SiBCN glass (H atomic fraction 8%, model stoichiometry Si28B24N54C8H10), reaction Si-C + CH3OH → Si-OCH3 + H-C of one molecule with one Si-C bond, mean of representative bonds, n = 3; r2SCAN+rVV10 (remark: barely checked against measurements; the glass is a bond-switching model; this glass's gap and easiest reactions may be those of defects; probably about 0.2 eV too low, to judge by coupled cluster on molecules; many such bonds gave no path; at some sites the attacked bond doesn't fully break); relative TS energy ΔETS (w.r.t. the gas-phase reactant and guest-free glass): 3.77 eV
gallium arsenide, defect pair of a missing As atom and Mg substituting for Ga, charge +1, spin 1/2, about C3v symmetry, nucleus: Ga with 4 As at 2.46 to 2.48 Å, 3.82 Å from the atom with the most spin, mean of 6 alike; HSE06 (remark: this charge is never the stable one; not fully relaxed; the isotropic part lacks core polarization); ⁶⁹Ga isotropic hyperfine coupling: 34.7 MHz; axial hyperfine coupling constant b of ⁶⁹Ga (with A∥ = a + 2b): 1.80 MHz
Si0.5Ge0.5(100)(2×1) with two F per dimer (one on each atom), etch step (*GeF)(*Si)2SiF + H(g) → (*Si)2SiHF + *GeF• (H• breaking the Si-Ge dimer bond, from the Si side), at a site with one Si that starts bonded to F at 1.60, Si at 2.35, Si at 2.36 and Ge at 2.47 Å, whose 2.47 Å bond breaks, 1.22 nm² cell; r2SCAN+rVV10 (remark: its k-points omit Γ, so the gap may be too wide; one random arrangement of the alloy); energy of the highest occupied state of the initial slab, referenced to vacuum: -7.05 eV; position of the slab's lowest empty level prior to reaction, with the vacuum level set to zero: -5.64 eV
interstitial O near the interface of HfO2/SiO2 on Si(110), 0.4 Å into the Si from interface 1, the upper (110) face of Si against SiO2, bonded to 2 Si at charge 0, Fermi level at the VBM of Si, against O2 molecules; r2SCAN (remark: one site in one model; not checked against measurements); ΔEf, charge state 0: -3.83 eV
ligand redistribution RhCl(CO)2(g) + GeH4(g) → RhH(CO)2(g) + GeH3Cl(g); r2SCAN-D4//ωB97X-D3(BJ) (remark: not checked against measurements); enthalpy of the singlet transition state for step 1 of 2 relative to the separated reactants at 298 K: -73.9 kJ/mol
hydroxylated bixbyite In2O3(111), with 3.4 bridging OH per nm², reaction O-H* + Ti(NMe2)4 → O-Ti(NMe2)3* + HNMe2 (first ligand exchange), 1.78 nm² cell; transition-state theory on HSE06-D3(BJ)//r2SCAN+rVV10 (remark: r2SCAN+rVV10 missed its lab check on barriers; a barrierless path may exist; a lower path may exist; other bonds change too); log10 of the surface reaction rate constant in s⁻¹, starting from the adsorbed state, at 100 °C: 9.3; log10 of the surface reaction rate constant in s⁻¹, starting from the adsorbed state, at 200 °C: 10.0; log10 of the surface reaction rate constant in s⁻¹, starting from the adsorbed state, at 300 °C: 10.5; log10 of the surface reaction rate constant in s⁻¹, starting from the adsorbed state, at 400 °C: 10.9
Co(CH3C(O)CC(CH3)O)(acac)2 adsorbed on Co/Si-terminated CoSi2(110), acac: acetylacetonate; rev-vdW-DF2 (remark: this method missed its lab check; some starts fell apart, so it may be short-lived); formation energy ΔEf with respect to solid cobalt and gaseous CH4, H2O and H2: 13.23 eV
[Hf(OH)2(H2O)6]²⁺ + C2H5NO2 = [Hf(C2H4NO2)(OH)(H2O)4]²⁺ + 3 H2O (aqueous), ligand, in any protonation state: acetohydroxamate; ωB97M-V/SMD//B3LYP-D4 with no outer waters (remark: not checked against measurements, and ωB97M-V/SMD's mean absolute error on binding constants is 9.3 log units); logarithm of the equilibrium constant (log_10 K) at 25 °C: 12.2; standard Gibbs free energy of reaction at 25 °C: -69.4 kJ/mol
a-InGaZnO (In:Ga:Zn = 3:1:1), In atom (bonded to 6 O at 2.09 to 2.58 Å), no defects, quench #8; LAK on r2SCAN geometries (remark: such values missed their lab check, which had only other elements; a learned potential made the glass); ¹¹⁵In NMR quadrupolar coupling parameter C_Q: 163 MHz
gaseous AsH(NEt2)2, name: bis(diethylamino)arsine; binary-encounter-Bethe (BEB) theory on Hartree-Fock orbitals with an ωB97M-V threshold (remark: not checked against measurements); electron energy at the ionization cross section maximum: 74 eV
(V_O + S) near the interface of amorphous SiO2 with overlying orthorhombic Hf0.5Zr0.5O2(100), at a depth of 0.7 Å in orthorhombic Hf0.5Zr0.5O2, measured from interface 1; HSE06 (remark: one site in one model); net magnetic moment (spin only) in charge state +1: 1 Bohr magnetons; shortest bond length of the S atom, to Zr, charge state +1: 2.447 Å; intrinsic atomic orbital (IAO) partial charge of S in charge state +1: -0.18 e; highest Hirshfeld atomic spin density, on S, q = +1: 0.47 Bohr magnetons
silicon, defect pair of a substitutional Se impurity and a substitutional B impurity, charge-state-specific ground-state geometry; DD-r2SCAN; donor level (+/0) above Ev: 0.77 eV; dε(+1/0)/dP, referenced to the VBM: -5 meV/GPa; d(EC − ET)/dp, +1/0 level: -12 meV/GPa
cubic SrTiO3 (Pm-3m) containing 2.1×10²¹ cm⁻³ substitutional Nb on Ti sites (12.5% site fraction), periodic dopants in the neutral charge state, lattice vectors of the r2SCAN-relaxed undoped host, spin-orbit effects omitted; TASK on r2SCAN geometries (remark: not checked against measurements; forms that distort the whole host were lower); band velocity renormalization v/v_undoped at the Fermi surface (corrected for Brillouin-zone folding): 1.06; Bloch character of the unfolded band at the Fermi energy: 97 %; relative Nb weight in the band's Fermi-surface states: 11 %; replaced-atom character of the undoped band at the Fermi surface: 12 %
the reaction Rh(C2H4)(Cp)* → Rh(C2H4)* + (Cp)* on Rh(100); harmonic transition-state theory on rev-vdW-DF2 (remark: this method missed its lab check on barriers; the barrier may be far too high, as the path may not begin at the reactant's lowest pose); log10 of the backward rate constant in site⁻¹ s⁻¹ at 300 °C and unit coverages: 3.6
α-cristobalite SiO2(101) bearing 4.9 single silanol groups per nm², one impact of a neutral 25 eV Ar atom, normal-incidence trajectory, lateral offset 0.60 Å from H (0.1 Å above top) and 1.31 Å from O (0.3 Å below top), T = 0 K, evaluated when the force on the projectile is greatest; r2SCAN+rVV10 on r2SCAN geometries (remark: not checked against measurements; one trajectory, not a mean); potential energy relative to the slab at rest and the projectile at infinity: 5.12 eV
H interstitial in amorphous In-Zn-O (In:Zn = 1:2), N = 156 atoms, sample 6; DD-PBE0 + transition-state theory with r2SCAN prefactors (remark: a learned potential made the glass; the activation energy is too high, to judge by measurements); lg(D / cm² s⁻¹) at 100 °C for q = +1: -16.4; lg(D / cm² s⁻¹) at 200 °C for q = +1: -13.1; lg(D / cm² s⁻¹) at 300 °C for q = +1: -10.9; lg(D / cm² s⁻¹) at 400 °C for q = +1: -9.3